## Al₂Cu₄TiSc (P4/mmm, #123)
r2SCAN+rVV10 results
electronic density of states near the Fermi level (within about 0.2 eV): 0.277 states/eV per atom